MgCdZn₂S₄ (space group Pm, #6) was studied in DFT-PBE, where its crystallographic density Dx equals 3.691 g cm⁻³, its avg. NN distance rNN equals 2.395 angstrom, its unit-cell parameter a equals 6.529 angstrom, its cell parameter along the b axis equals 3.972 angstrom, its lattice parameter c equals 6.866 angstrom and its interaxial angle β in the conventional cell equals 90.03 deg.